Crystal, Space group, System, Method, Remark, Electron affinity [eV], observed
ordered In0.75Ga0.25Se, "Pm, No. 6", "ultrathin sheet, 1-layer", HSE03, doubtful, 4.16, -
rhombohedral Sb2Se3, R-3m, "sheet, 1 layer", DFT-LDA, -, 4.95, Sb2Se3 (Pnma): electron affinity 4.15 eV
(10-10) wurtzite GaP surface, "P6_3mc, No. 186", 9.9-Å-thick slab, DFT (PBE), -, 3.79, "GaP (zincblende, F-43m): electron affinity 3.8 eV (298 K)"
(100) Ge5Si surface, "I-4m2, No. 119", "H-passivated thin film, t = 4.0 Å", DFT-LDA, -, 3.23, -
α-SnO, P4/nmm, "sheet, 2 layers", optB88-vdW, -, 3.17, "SnO (P4/nmm): electron affinity 3.8 eV (printed film about 4 nm thick, UPS)"
thorite (ThSiO4), -, "(110) slab, 10.1-Å-thick slab", r2SCAN meta-GGA, -, 2.53, -
(0001) beta-Si3N4 surface, -, 7.3-Å-thick slab, DFT (PBEsol), -, 3.98, Si3N4 (amorphous): electron affinity 2.1 eV
WSeTe, "P6_3mc, No. 186", "ultrathin sheet, 1-layer", rev-vdW-DF2, doubtful, 4.09, -
(001) BiSeCl surface, "Pnma, No. 62", 15.6-Å-thick slab, DFT (PBE), -, 4.39, -
cubic CsO4Cl, F-43m, "(001) surface, 8.1 Å film", PBE0@PBE, -, 0.71, -
(11-20) CdInAlO4 surface, "R3m, No. 160", 6.7-Å-thick slab, DFT (PBE), -, 4.78, -
(11-20) GaInAsSb surface, "R3m, No. 160", 4.4-Å-thick slab, DFT (PBEsol), -, 3.58, -
epsilon-GaTe, "P-6m2, No. 187", "ultrathin sheet, number of layers: 3", r²SCAN+D3(BJ), -, 3.91, -
WSTe, "R3m, No. 160", "ultrathin sheet, 1-layer", DFT (PBE), doubtful, 3.01, -
(100) NaLiGa2Te4 surface, "I-4, No. 82", 6.8-Å-thick slab, r2SCAN meta-GGA, -, 3.71, -
(100) Si2CGe surface, "Pmn2_1, No. 31", 8.6-Å-thick slab, DFT (PBE), -, 4.35, -
BiSbSeTe2, R3m, "sheet, 1 layer", DFT-LDA, -, 4.42, -
Sn4S2TeSe, -, ultrathin sheet, HSE06 hybrid DFT, doubtful, 3.32, -
(0001) α-quartz SiO2 surface, -, 7.4-Å-thick slab, HSE06@PBE, -, 4.42, SiO2 (amorphous): electron affinity 0.9 eV (298 K)
(100) InGa2As3 surface, "Imm2, No. 44", 8.1-Å-thick slab, revPBE+D3(BJ), -, 3.74, -
(001) Ge surface, -, "H-passivated thin film, t = 5.8 Å", rSCAN, -, 3.28, -
BiSb3SeTe5, Cm, "sheet, 2 layers", r²SCAN+rVV10, -, 4.37, -
InAl2BP4, P3m1, "(11-20) surface, 5.6 Å film", r2SCAN meta-GGA, -, 4.66, -
(110) MgO surface, -, 10.5-Å-thick slab, DFT (PBEsol), -, 2.74, MgO (Fm-3m): electron affinity 0.85 eV